{"formula": "orthorhombic Cd1 Cu2 Se2 Si1 Te2", "sg": "Fmm2", "xc": "HSE06+SOC", "σ/τ (undoped, 600 K) [×10¹⁸ per Ω m s]": 9.6e-05, "σ/τ (undoped, 900 K) [×10¹⁸ per Ω m s]": 0.0068}
{"formula": "rhombohedral S2 Sb2 Te1", "sg": "R-3m", "xc": "r2SCAN+SOC", "remark": "The undoped crystal's own electrons and holes change the coefficient by 10 μV/K or more up to 10¹⁸ per cm³ at 600 K and up to 10¹⁹ at 900 K, and the second set's often at heavier doping and lower temperature too. Those values, of which some even have their sign reversed, hang on the gap, and on giving electrons and holes the same relaxation time. r2SCAN usually makes a gap too narrow. HSE06 gives these bands a gap of 1.08 eV", "σ/τ (undoped, 600 K) [×10¹⁸ per Ω m s]": 0.0067, "σ/τ (undoped, 900 K) [×10¹⁸ per Ω m s]": 0.17}
{"formula": "KCd4As3", "sg": "R-3m", "xc": "r2SCAN+SOC", "remark": "The undoped crystal's own electrons and holes change the coefficient by 10 μV/K or more up to 10¹⁹ per cm³ at 300 K, up to 10²⁰ at 600 K and up to 10²⁰ at 900 K, and the second set's often at heavier doping and lower temperature too. Those values, of which some even have their sign reversed, hang on the gap, and on giving electrons and holes the same relaxation time. r2SCAN usually makes a gap too narrow", "σ/τ (undoped, 300 K) [×10¹⁸ per Ω m s]": 1.2, "σ/τ (undoped, 600 K) [×10¹⁸ per Ω m s]": 3.6, "σ/τ (undoped, 900 K) [×10¹⁸ per Ω m s]": 6.3}
{"formula": "monoclinic sodium trithiocarbonate", "sg": "C2/c", "xc": "r2SCAN+SOC", "σ/τ (undoped, 900 K) [×10¹⁸ per Ω m s]": 0.0016}